DFT results

Task: estimate the PBEsol on r²SCAN+rVV10 geometries result for a free-standing (001) slab of monoclinic (P21/c) ZrO₂ with 6 cation layers (2×1 in-plane supercell, bare slab, 2 Sm replacing Zr plus 1 O vacancy in a 54 Å² cell, dopants in the topmost cation layer) (remark: the same calculation in r2SCAN+rVV10 missed its lab check; the doped film is only metastable with the dopants in the middle; includes a rearrangement of a face with the dopants in the middle).
Answer: ΔE_seg from the slab center, negative if favorable -0.527 eV per Sm